{"formula": "amorphous As23Te7Se70", "xc": "r2SCAN with HSE06's shift", "remark": "a learned potential made the glass", "RI at 1550 nm": 3.054}
{"formula": "amorphous 78.9TiO2·15.8GeO2·5.3Al2O3", "xc": "r2SCAN with HSE06's shift", "remark": "a learned potential made the glass", "calculated optical band gap (Tauc) [eV]": 4.13, "RI at 633 nm": 2.227}
{"formula": "amorphous Ge42Te29Se29", "xc": "r²SCAN", "remark": "a learned potential made the glass", "ε_s": 21.4}
{"formula": "amorphous Al0.64Si0.25B0.11O0.829N0.53", "xc": "r2SCAN+rVV10", "remark": "a learned potential made the glass", "density (d) [g/cm³]": 2.909, "E [GPa]": 163, "cation coordination number (mean)": 4.08, "mean nearest-neighbour bond distance [Å]": 1.774, "energy of formation ΔE_f [eV/atom]": -2.28}
{"formula": "amorphous 35.5In2O3·36.9SnO2·21.3SiO2·6.4Al2O3", "xc": "r²SCAN", "remark": "a learned potential made the glass", "ε_s": 13.4}
{"formula": "amorphous 49.7SiO2·17Al2O3·13.7B2O3·19.6CaO", "xc": "r2SCAN with HSE06's shift", "remark": "a learned potential made the glass", "calculated optical band gap (Tauc) [eV]": 6.87, "RI at 633 nm": 1.551}
{"formula": "amorphous 46.2ZnO·18.3In2O3·35.5ZrO2", "xc": "r2SCAN+rVV10", "remark": "a learned potential made the glass", "density (d) [g/cm³]": 5.908, "E [GPa]": 106, "cation coordination number (mean)": 5.26, "mean nearest-neighbour bond distance [Å]": 2.092, "energy of formation ΔE_f [eV/atom]": -2.36}
{"formula": "amorphous Sn51Zn29Zr11In9 oxide", "xc": "r2SCAN+rVV10", "remark": "a learned potential made the glass", "density (d) [g/cm³]": 6.239, "E [GPa]": 117, "cation coordination number (mean)": 5.46, "mean nearest-neighbour bond distance [Å]": 2.067, "energy of formation ΔE_f [eV/atom]": -1.94}